First-principles data

r2SCAN+rVV10 run on triclinic Sn2ZnSiO5 [P-1, No. 2] finished: calculated direct band gap = 2.91 eV
r2SCAN run on Ba3HfO5 [Immm] finished: calculated direct band gap = 3.17 eV
r2SCAN run on PdGeO4 [P21/c] finished: calculated direct band gap = 1.22 eV
HSE06 run on orthorhombic MgB4O7 [Pmn2_1, No. 31] finished: calculated direct band gap = 7.40 eV
r2SCAN+U run on triclinic GaFe3O6 [P-1, No. 2] finished: calculated direct band gap = 2.61 eV
HSE06 run on Zr2I3Br [Pmn21] finished: calculated direct band gap = 0.84 eV, calculated electronic band gap Eg with SOC included = 0.77 eV
r2SCAN run on monoclinic RhCu2O2F [C2/m, No. 12] finished: calculated direct band gap = 1.21 eV
HSE06 run on SrBiRuO6 [P312] finished: calculated direct band gap = 2.23 eV